Computed values

| compound | space group | case | functional | remark | result |
|---|---|---|---|---|---|
| tetragonal perovskite O₃PbTi | - | Li atom occupying a Ti lattice site (Li_Ti) | DD-RSH-CAM | - | shortest Li–O separation, defect charge -1 1.93 Å; Li displacement from the ideal lattice site, charge state -1 0.37 Å; shortest Li–O separation, defect charge -2 1.97 Å; Li displacement from the ideal lattice site, charge state -2 0.08 Å; shortest Li–O separation, defect charge -3 1.94 Å; Li displacement from the ideal lattice site, charge state -3 0.23 Å |
| Aurivillius-phase SrBi2Ta2O9 | Cmc21 | interstitial Li | DFT (r2SCAN) | - | shortest Li–O separation, defect charge +1 1.75 Å |
| zircon-type O₄SiZr | - | Li atom occupying a Si lattice site (Li_Si) | DFT (r2SCAN) | this charge state isn't settled | shortest Li–O separation, defect charge +3 1.78 Å; Li displacement from the ideal lattice site, charge state +3 1.83 Å; shortest Li–O separation, defect charge +2 1.77 Å; Li displacement from the ideal lattice site, charge state +2 1.88 Å; shortest Li–O separation, defect charge +1 1.75 Å; Li displacement from the ideal lattice site, charge state +1 1.76 Å |
| normal spinel Al₂MgO₄ | - | Li atom occupying an Al lattice site (Li_Al) | DD-RSH-CAM | - | shortest Li–O separation, defect charge -1 1.91 Å; Li displacement from the ideal lattice site, charge state -1 0.22 Å; shortest Li–O separation, defect charge -2 2.08 Å; Li displacement from the ideal lattice site, charge state -2 0.02 Å |
| O₆Pb₂TiZr | R3m | Li atom occupying a Zr lattice site (Li_Zr) | hybrid DFT (HSE06) | - | shortest Li–O separation, defect charge +3 2.09 Å; Li displacement from the ideal lattice site, charge state +3 0.23 Å; shortest Li–O separation, defect charge +1 2.01 Å; Li displacement from the ideal lattice site, charge state +1 0.28 Å; shortest Li–O separation, defect charge 0 1.91 Å; Li displacement from the ideal lattice site, charge state 0 0.39 Å |